Calculated properties

AlBi2Ga2P [Imm2] by r2SCAN -> enthalpy of formation -0.12 eV/atom
TaW7 [P4/mmm] by PET-OMAD-S (machine-learned potential) -> enthalpy of formation -0.04 eV/atom
NbOS [Pm] by rVV10 -> enthalpy of formation -1.77 eV/atom
CGe4SiSn2 [Fmm2] by LDA -> enthalpy of formation 0.33 eV/atom
BaBiCdK2Sb [I212121] by HSE06 -> enthalpy of formation -0.60 eV/atom
CoHfRuSc [F-43m] by SOGGA -> enthalpy of formation -0.53 eV/atom
As2TiZr [P-3m1] by AM05 -> enthalpy of formation -0.88 eV/atom
ilmenite cadmium metastannate [R-3] by vdW-DF2 -> enthalpy of formation -1.59 eV/atom
Ba2NiO6Sb [Fm-3m] by r2SCAN-L -> enthalpy of formation -2.05 eV/atom
L12 Au3Ni [Pm-3m] by r2SCAN -> enthalpy of formation 0.11 eV/atom
AsCu2Ge4Sb5 [Cm] by PBEsol -> enthalpy of formation 0.10 eV/atom
Mg4P6SSb12 [I-43m] by LDA (remark: doubtful: it includes the strain energy of another functional's geometry) -> enthalpy of formation 0.21 eV/atom
Sn4PbGeSi2 [I-4] by r2SCAN+SOC -> enthalpy of formation 0.14 eV/atom
Al2C2Hf3V [P3m1] by TPSS (remark: doubtful: it includes the strain energy of another functional's geometry) -> enthalpy of formation -0.66 eV/atom
IrRh [R-3m] by RPA@r2SCAN -> enthalpy of formation -0.06 eV/atom
LaPRh2Si2 [I4/mmm] by LDA -> enthalpy of formation -0.89 eV/atom